{"formula": "cubic HgPb7", "sg": "Fm-3m", "xc": "r2SCAN+rVV10", "volume [Å³ per atom]": 29.5}
{"formula": "tetragonal ScPd4Au3", "sg": "I4/mmm", "xc": "DFT-r2SCAN", "density [g/cm³]": 13.54, "energy above competing phases [meV/atom]": 9, "cohesive energy [eV/atom]": 4.35, "states at Fermi level [per eV per atom]": 0.26}
{"formula": "orthorhombic BaZn2O3", "sg": "Immm", "case": "interstitial F atom (F_i)", "xc": "the study of a defect (r2SCAN, against HSE06's band edges)", "defect's formation energy in mid-gap, under the growth that favours it [eV]": 2.43, "interstitial's formation energy in mid-gap, from its element [eV]": -1.51}
{"formula": "LaIn2Te4", "sg": "R-3m", "xc": "rev-vdW-DF2", "energy of formation [eV per atom]": -0.65}
{"formula": "tetragonal La2ScSi2", "sg": "P4/mbm", "xc": "DFT-r2SCAN", "volume [Å³ per atom]": 25.6}
{"formula": "trigonal K2Ge2Si2O7", "sg": "P-3m1", "xc": "DFT-r2SCAN", "depth of the self-trapped electron's level [eV]": 1.93, "electron self-trapping energy [eV]": 0.40}
{"formula": "monoclinic AgZnInTe3", "sg": "Cm", "xc": "DFT-r2SCAN", "energy of formation [eV per atom]": -0.42}
{"formula": "rhombohedral CdIn4Sb4S(11-20) surface", "sg": "R3m", "xc": "RPBE", "remark": "on (11−20), C nearest to In, O to In and Sb", "energy of CO2's fragments side by side in RPBE [eV]": 1.61}